[r2SCAN] additional Ar atom in a-WN, in one cell, at the most stable site, with nearby atoms W 2.54, N 2.59, N 2.62, N 2.64, N 2.68, W 2.90, W 2.92, W 3.15, W 3.19 Å away (remark: a most stable site has a host atom moved to another place, and a lower one may have been missed; a learned potential made the glass): argon vibrational wavenumber in the fixed host (lowest of three modes) = 179 cm⁻¹, partial-Hessian vibrational frequency (only the Ar atom displaced, middle of three modes) = 186 cm⁻¹, Ar vibrational frequency (frozen host, highest of three modes) = 294 cm⁻¹